Simulation summary

We ran DFT (r2SCAN) on Mo6Fe11C5 in C2/m and found that its mean net atomic charge of Mo from Bader analysis is 0.74 e, its mean net atomic charge of Fe from Bader analysis is 0.26 e and its mean net atomic charge of C from Bader analysis is -1.46 e.
We ran DFT (r2SCAN) on PdCaO<sub>3</sub> in P2<sub>1</sub>/m and found that its mean net atomic charge of Ca from Bader analysis is 1.59 e, its mean net atomic charge of Pd from Bader analysis is 1.45 e and its mean net atomic charge of O from Bader analysis is -1.01 e.
When Sc3NiCu2 in Cmmm is calculated with DFT (r2SCAN), the mean net atomic charge of Sc from Bader analysis is 1.49 e, the mean net atomic charge of Ni from Bader analysis is -1.64 e and the mean net atomic charge of Cu from Bader analysis is -1.42 e.
We ran r2SCAN+U on tavorite-type FeSO<sub>4</sub>F in P-1 and found that its mean net atomic charge of Fe from Bader analysis is 2.12 e, its mean net atomic charge of S from Bader analysis is 4.13 e, its mean net atomic charge of O from Bader analysis is -1.38 e and its mean net atomic charge of F from Bader analysis is -0.72 e.
We ran DFT (r2SCAN) on ZrTiIr2 in P4/mmm and found that its mean net atomic charge of Zr from Bader analysis is 1.56 e, its mean net atomic charge of Ti from Bader analysis is 1.59 e and its mean net atomic charge of Ir from Bader analysis is -1.57 e.
We ran DFT (r2SCAN) on Ag2PO4 in Fddd and found that its mean net atomic charge of Ag from Bader analysis is 0.91 e, its mean net atomic charge of P from Bader analysis is 3.84 e and its mean net atomic charge of O from Bader analysis is -1.42 e.
We ran r2SCAN+rVV10 on C26H24CuF2N4O8 in P-1 and found that its mean net atomic charge of N from Bader analysis is -1.33 e, its mean net atomic charge of H from Bader analysis is 0.25 e, its mean net atomic charge of Cu from Bader analysis is 1.20 e, its mean net atomic charge of C from Bader analysis is 0.36 e, its mean net atomic charge of O from Bader analysis is -1.25 e and its mean net atomic charge of F from Bader analysis is -0.69 e.
We ran DFT (r2SCAN) on Y<sub>3</sub>CmV<sub>4</sub>O<sub>16</sub> in C222 and found that its mean net atomic charge of Y from Bader analysis is 2.32 e, its ⟨q<sub>Bader</sub>⟩(Cm) is 2.23 e, its mean net atomic charge of V from Bader analysis is 2.27 e and its mean net atomic charge of O from Bader analysis is -1.14 e.
When NbPd5As in P4/mmm is calculated with DFT (r2SCAN), the mean net atomic charge of Nb from Bader analysis is 1.50 e, the mean net atomic charge of Pd from Bader analysis is -0.31 e and the mean net atomic charge of As from Bader analysis is 0.04 e.
When Mn<sub>5</sub>VNb<sub>4</sub> in P4/mmm is calculated with DFT (r2SCAN), the mean net atomic charge of Nb from Bader analysis is 0.65 e, the mean net atomic charge of V from Bader analysis is 0.57 e and the mean net atomic charge of Mn from Bader analysis is -0.63 e.
When Ta<sub>10</sub>LaBa<sub>4</sub>O<sub>30</sub> in Imm2 is calculated with DFT (r2SCAN), the mean net atomic charge of Ba from Bader analysis is 1.66 e, the mean net atomic charge of La from Bader analysis is 2.14 e, the mean net atomic charge of Ta from Bader analysis is 3.02 e and the mean net atomic charge of O from Bader analysis is -1.30 e.
We ran r2SCAN+rVV10 on ZrHg<sub>3</sub>Se<sub>2</sub>Br<sub>6</sub> in P-3m1 and found that its mean net atomic charge of Hg from Bader analysis is 0.54 e, its mean net atomic charge of Zr from Bader analysis is 2.27 e, its mean net atomic charge of Se from Bader analysis is -0.17 e and its mean net atomic charge of Br from Bader analysis is -0.59 e.